{"compound": "bare monoclinic HfO2(-111)", "system": "C atom (bonded to 3 H and C; one of 2 alike) of intact adsorbed acetylacetone (enol), coverage 0.76 per nm²", "method": "r²SCAN on r²SCAN+rVV10 geometries", "remark": "at best metastable, as a reacted form is lower", "ground-state Bader charge of C [e]": -0.03, "final-state Bader charge of C, including the core-hole charge [e]": -1.14, "adsorbate Bader electron gain in the core-hole state (overstates charge transfer)": 0.17}
{"compound": "monoclinic Al7BN8", "space_group": "Cm, monoclinic", "system": "Y-on-B substitution (Y_B), ordered phase of the alloy", "method": "r²SCAN with HSE06 band edges", "remark": "a further charge may be stable", "highest stable charge q [e]": 1}
{"compound": "oxygen-deficient Al-doped rutile TiO2 (2 Ti-site Al and 1 O vacancy in 16 f.u.)", "system": "most stable candidate in the search, (101) layer of P1 symmetry locked in plane to the RuO2 lattice, rutile prototype axes", "method": "LDA", "remark": "the same calculation in PBEsol on the r2SCAN+rVV10 structure missed its lab check; the rutile cell can't hold a distortion that may lower it; for one orientation of the dopants", "optical relative permittivity parallel to a": 6.42, "optical dielectric constant along the b axis": 6.24, "high-frequency dielectric constant along c": 7.71}
{"compound": "Sn_Mo defect 4.4 Å below the Mo(110) surface", "method": "rev-vdW-DF2", "remark": "this method missed its lab check on pure metals", "substitution energy referenced to solid α-Sn and solid Mo [eV]": 0.66}
{"compound": "elementary step CH2CHCH2O* + * → CHCHCH2O* + H* on Co(0001)", "method": "harmonic transition-state theory on rev-vdW-DF2", "remark": "this method missed its lab check on barriers", "log10 k_fwd (s⁻¹) at 200 °C": 8.5, "log10 k_fwd (s⁻¹) at 300 °C": 9.4, "log10 k_fwd (s⁻¹) at 400 °C": 9.9, "300 °C reverse rate constant per site at unit coverages, log10(k/s⁻¹)": 8.9}
{"compound": "stepped Si(001)-(2×1) with rebonded SB steps, H-terminated except at the reaction site", "system": "reaction SiH3CH3(g) → SiH2CH3* + H* (dissociative adsorption; SiH2CH3 goes to the Ge atom and H to the Si atom) at two neighbouring rebonded atoms at a step's foot (bare Si and bare Ge), cell cross-section 4.73 nm² parallel to the surface", "method": "transition-state theory on HSE06-D3(BJ)//r²SCAN+rVV10", "remark": "r2SCAN+rVV10 missed its lab check on barriers", "common logarithm of the barrier-crossing frequency per free site, in s⁻¹, from the gas at 1 Torr and 400 °C": 4.7, "common logarithm of the barrier-crossing frequency per free site, in s⁻¹, from the gas at 1 Torr and 600 °C": 4.1, "common logarithm of the barrier-crossing frequency per free site, in s⁻¹, from the gas at 1 Torr and 800 °C": 3.8, "common logarithm of the barrier-crossing frequency per free site, in s⁻¹, from the gas at 1 Torr and 1000 °C": 3.6, "log10 k (s⁻¹) for barrier crossing from the adsorbed state, 400 °C": 10.4, "log10 k (s⁻¹) for barrier crossing from the adsorbed state, 600 °C": 10.9}
{"compound": "SiHCl2* → SiCl2* + H* on the Si-terminated NbSi2(10-12) surface", "method": "harmonic transition-state theory on RPBE//rev-vdW-DF2", "log10 k_fwd (s⁻¹) at 200 °C": 10.6, "log10 k_fwd (s⁻¹) at 300 °C": 11.1, "log10 k_fwd (s⁻¹) at 400 °C": 11.5, "300 °C reverse rate constant per site at unit coverages, log10(k/s⁻¹)": 8.3}
{"compound": "Ru(C2H5)Cp(CO)2 adsorbed on Ru(10-11)", "method": "rev-vdW-DF2", "remark": "this method missed its lab check on binding energies; some starts fell apart, so it may be short-lived", "adsorption Gibbs free energy ΔG_ads(T, p) at T = 200 °C and p = 10 Pa, harmonic approximation [eV]": -1.86, "adsorption Gibbs free energy ΔG_ads(T, p) at T = 300 °C and p = 10 Pa, harmonic approximation [eV]": -1.53, "adsorption Gibbs free energy ΔG_ads(T, p) at T = 400 °C and p = 10 Pa, harmonic approximation [eV]": -1.21}
{"compound": "tetragonal SnCa2Ge2", "space_group": "P4/mbm, tetragonal", "system": "relaxed using the r2SCAN functional", "method": "r²SCAN + Boltzmann transport with a constant mean free path", "remark": "this method missed its lab check; the bands' parts of the mean Hall coefficient nearly cancel, so unequal scattering could change even its sign", "ordinary Hall coefficient for B ∥ a and ω_cτ ≪ 1 at 295 K (R_H < 0 for electrons) [×10⁻¹⁰ m³/C]": -0.759, "ordinary weak-field Hall coefficient at 295 K with the field along the c axis (negative for electron-like carriers) [×10⁻¹⁰ m³/C]": 7.15, "ordinary ⟨R_H⟩ (295 K, B → 0, orientation average) [×10⁻¹⁰ m³/C]": 1.88}
{"compound": "gaseous BCl(NMe2)2", "system": "name: chlorobis(dimethylamino)borane", "method": "ωB97M-V//ωB97X-D3(BJ)", "first vertical ionization energy [eV]": 8.20}
{"compound": "bixbyite In2O3", "space_group": "Ia-3", "system": "Si on In's site next to interstitial O, charge +1, on the In site with 6 O at 2.13 to 2.23 Å, atom: Si with 5 O at 1.70 to 1.93 Å, part of the defect", "method": "r²SCAN ΔSCF", "remark": "such values missed their lab check; the frozen core may make Si's shifts 10 to 20% too large", "Si 2p BE shift referenced to the silicon-on-indium defect with charge +1 [eV]": -0.12, "Si 2p BE shift due to initial-state effects, relative to the Si-on-In defect at q = +1 [eV]": -0.31, "Si 2p XPS shift due to final-state effects (referenced to silicon substituting for indium in the +1 charge state) [eV]": 0.19}
{"compound": "a-InZnO (In:Zn = 1:1)", "system": "O atom (of a hydroxyl; neighbours Zn at 2.08 Å (which has 4 O), Zn at 2.08 Å (4 O), Zn at 2.23 Å (4 O); H at 0.971 Å; 0.97 Å from the defect) at interstitial H (charge +1; as a hydroxyl; nearest metals Zn at 2.5 Å, Zn at 2.6 Å, Zn at 2.6 Å, Zn at 2.7 Å and Zn at 2.7 Å)", "method": "r²SCAN ΔSCF", "remark": "a learned potential made the glass; the structure isn't a minimum in HSE06; includes a lasting rearrangement of the glass; without the cell's charged background, about 0.2 eV higher per unit of positive charge", "XPS chemical shift ΔE_b of the O 1s level relative to its mean in the defect-free film [eV]": 2.00}
{"compound": "cubic tantalum", "space_group": "Im-3m, cubic", "system": "vacancy-mediated Al diffusion, Ta-site substitutional–vacancy pair, vacancy also on the Ta site", "method": "optB86b-vdW on r²SCAN geometries", "remark": "not checked against measurements", "3D migration barrier [eV]": 0.85, "highest saddle-point energy for solute jumps, relative to the most stable solute–vacancy pair [eV]": 0.68, "vacancy–solute binding energy, positive for attraction [eV]": 0.37}
{"compound": "(100) 180° domain wall in tetragonal PbTi0.667Zr0.333O3", "system": "one randomly disordered 180-site structure", "method": "r²SCAN+rVV10", "remark": "not checked against measurements; the walls aren't all flat", "domain wall formation energy per unit area [mJ/m²]": 150}
{"compound": "gas-phase dissociative ionization e⁻ + ZnMeBr → ZnMe + Br⁺ + 2 e⁻", "method": "PBE0-D3(BJ)//ωB97X-D3(BJ)", "remark": "not checked against measurements", "thermochemical threshold E_th(0 K) [eV]": 15.84}
{"compound": "gas-phase dissociation MoMeF2 → MoMeF + F", "method": "CCSD(T)//ωB97X-D3(BJ)", "remark": "not checked against measurements", "dissociation energy at 0 K [eV]": 5.44}
{"compound": "the reaction Al(iPr-amd)(C2H5)2* → Al(C2H5)2* + iPr-amd* on Al-terminated θ-CuAl2(001)", "system": "iPr-amd: N,N'-diisopropylacetamidinate", "method": "optB88-vdW//rev-vdW-DF2", "remark": "the same calculation in rev-vdW-DF2 missed its lab check; the saddle has no imaginary mode on a rigid slab; DFT didn't follow the whole path", "forward activation barrier from the adsorbed reactant [eV]": 0.79, "E_a,app (from the gas-phase reactant) [eV]": -0.40}
{"compound": "gas-phase dissociative ionization e⁻ + MoCp(NH2)2 → Mo(NH2)2 + Cp⁺ + 2 e⁻", "method": "B2GP-PLYP-D3(BJ)//ωB97X-D3(BJ)", "remark": "not checked against measurements; a ground state's spin is unsure", "thermochemical threshold E_th(0 K) [eV]": 11.75}
{"compound": "SiC", "space_group": "P63mc", "system": "F on C's site at the C core of the basal 30° Shockley partial, 4H polytype, Burgers vector 1/3⟨1-100⟩, line along ⟨11-20⟩, glide plane (0001), core structure: glide set, with its core atoms paired along the line, one defect per 12.3 Å of line", "method": "r²SCAN", "remark": "this method missed its lab check in Si", "defect–dislocation binding energy at E_F = E_V + 0.44 eV, positive for attraction [eV]": 3.13, "defect–dislocation binding energy at E_F = E_V + 1.85 eV, positive for attraction [eV]": 4.30}
{"compound": "clean RuO2(110) with adsorbed HCl", "system": "coverage 0.85 per nm², reacted: split into Cl (on Ru) and H (on O), 1 Cl-H bond opened", "method": "rev-vdW-DF2", "remark": "the same calculation in r2SCAN+rVV10 missed its lab check", "reactive adsorption energy from the gas (negative if exothermic) [eV]": -2.09}
{"compound": "reaction WCl5* + B* → WCl4* + BCl* on the W(110) surface", "method": "harmonic transition-state theory on rev-vdW-DF2", "remark": "this method missed its lab check on barriers; the barrier may be far too high, as the path may not begin at the reactant's lowest pose; only an estimate, as no saddle converged", "log10 of the forward rate constant in s⁻¹ at 200 °C, per site at unit coverages": 6.6, "log10 of the forward rate constant in s⁻¹ at 300 °C, per site at unit coverages": 7.5, "log10 of the forward rate constant in s⁻¹ at 400 °C, per site at unit coverages": 8.2, "300 °C reverse rate constant per site at unit coverages, log10(k/s⁻¹)": 4.2}
{"compound": "IrIn3", "space_group": "P42/mnm", "system": "r2SCAN structure", "method": "PBEsol + Boltzmann transport with a constant mean free path", "remark": "not checked against measurements", "transverse ordinary magnetoresistance Δρ/ρ_0 (three-axis mean, B × mean free path = 100 T·nm) [%]": 2.9, "transverse ordinary magnetoresistance Δρ/ρ_0 (three-axis mean, B × mean free path = 1000 T·nm) [%]": 100, "orbital LMR at B × MFP = 100 T nm (mean of three axes) [%]": 2.0, "orbital LMR at B × MFP = 1000 T nm (mean of three axes) [%]": 42}
{"compound": "the aqueous equilibrium [Al(OH)3(H2O)2] ⇌ [Al(OH)4]⁻ + H2O + H⁺", "method": "ωB97M-V/C-PCM//B3LYP-D4 with no outer waters and a literature proton hydration energy", "remark": "the same calculation in ωB97M-V/SMD missed its lab check", "acid dissociation exponent at 25 °C": 1.0}
{"compound": "tetragonal CuZr2", "space_group": "I4/mmm, tetragonal", "system": "relaxed using the r2SCAN functional", "method": "LAK + Boltzmann transport with a constant mean free path", "remark": "not checked against measurements; the lattice has imaginary phonons at 295 K in one or more functionals", "transverse ordinary magnetoresistance Δρ/ρ_0 (three-axis mean, B × mean free path = 100 T·nm) [%]": 2.3, "transverse ordinary magnetoresistance Δρ/ρ_0 (three-axis mean, B × mean free path = 1000 T·nm) [%]": 53, "orbital LMR at B × MFP = 100 T nm (mean of three axes) [%]": 1.1, "orbital LMR at B × MFP = 1000 T nm (mean of three axes) [%]": 16}
{"compound": "hexagonal MoSi2(10-11) surface (Si-terminated) containing one Al-on-Mo point defect at a depth of 4.6 Å", "method": "rev-vdW-DF2", "remark": "this method missed its lab check on pure metals", "substitution energy E_sub (Al on the Mo site, elemental solid reference states) [eV]": 2.88}
{"compound": "wurtzite AlN", "space_group": "P63mc", "system": "interstitial Mn", "method": "DD-RSH-CAM", "remark": "a lower state may be missing; less sure for a partly filled d or f shell; this method missed its lab check", "triple donor level (3+/2+) above E_v [eV]": 0.55, "triple donor level (3+/2+) below E_c [eV]": 5.84, "double donor level (2+/+) above E_v [eV]": 4.45, "double donor level (2+/+) below E_c [eV]": 1.94, "donor level (+/0) above E_v [eV]": 5.57, "donor level (+/0) below E_c [eV]": 0.82}
{"compound": "amorphous Si3N4 with 4.3 NH2 and 4.3 NH per 100 Å² of surface", "system": "reaction [C5H7O2]* + Mo(MeCp)(CO)2(NO) → [C5H7O2]Mo(MeCp)(CO)(NO)* + CO (Mo(MeCp)(CO)2(NO) = dicarbonyl(methylcyclopentadienyl)(nitrosyl)molybdenum) at a full inhibitor layer of acetylacetone (enol) (bound by Hacac + NH2* → C5H7O2* + NH3; 3.4 per nm²), less one molecule per cell,, cell footprint 1.16 nm²", "method": "rev-vdW-DF2//r²SCAN+rVV10", "remark": "not checked against measurements; an unconfirmed saddle; its edge-sharing tetrahedra may be unusually reactive; one patch of a glass that a learned potential made; the slab has a lower form", "apparent barrier (transition state vs. separated reactants) [eV]": 0.95, "barrier height measured from the adsorbed state [eV]": 1.68}
{"compound": "amorphous InGaZnO4 of low density (5.24 g/cm³)", "system": "O atom (bonded to 1 In, 1 Ga and 1 Zn at 1.82 to 2.07 Å), defect-free, quenched sample 4", "method": "LAK on r²SCAN geometries", "remark": "such values missed their lab check; a learned potential made the glass", "¹⁷O C_Q [MHz]": 5.08}
{"compound": "Rh replacing Al at an asymmetric grain boundary of CsCl-type RhAl (Σ = 75, boundary planes (3 -4 0) and (2 -11 10), misorientation angle 52.2°)", "system": "antisite coverage 6.01 atoms/nm², most stable arrangement identified", "method": "LAK + Landauer transport", "remark": "the same calculation in r2SCAN missed its lab check on pure metals' clean boundaries; a lower structure may exist", "area-normalized resistance [fΩ m²]": 4.68, "1 − T̄ for electrons incident from the (3 -4 0) grain (T̄ = mean transmission probability) [%]": 65.6, "1 − T̄ for electrons incident from the (2 -11 10) grain (T̄ = mean transmission probability) [%]": 65.3, "Landauer G/A [×10¹⁵ S/m²]": 0.1398}
{"compound": "Si(100)-(2×1), with one H on each dimer atom", "system": "etch step (*O)(*Si)(*SiH)SiF + HF(g) + H2O(g) → (*Si)(*SiH)SiF2···*OH + H2O(g) (HF adding across the Si-O back bond, with H2O as the proton's relay; O inserted in one of its back bonds), 1.18 nm² cell", "method": "HSE06-D3(BJ)//r²SCAN+rVV10 with a ωB97M-V cluster correction", "remark": "r2SCAN+rVV10 missed its lab check on barriers", "barrier height ΔE‡ above the adsorbed pre-reaction complex [eV]": 0.81, "E(TS) − E(separated reactants) [eV]": -0.03, "energy barrier for the back reaction from the adsorbed product complex [eV]": 0.23}
{"compound": "single Pb atom on freestanding pristine monolayer ZrS2 in the 1T phase", "method": "r²SCAN+rVV10", "remark": "not checked against measurements; may not be converged; assumes that the spin changes freely", "penetration barrier through the sheet from the landing site [eV]": 4.59}
{"compound": "aqueous conversion of [Cd(C2H4NO2)(H2O)4]⁺ (octahedral, singlet, ligand bound by 1 amine N and 1 carboxyl O) to [Cd(C2H4NO2)(H2O)5]⁺ (octahedral, singlet, ligand bound by 1 amine N)", "system": "balanced by liquid water; ligand, in any protonation state: glycinate", "method": "LC-ωPBE-D3(BJ)/SMD//B3LYP-D4 with no outer waters", "remark": "not checked against measurements", "ΔG° at 25 °C [kJ/mol]": 33.1}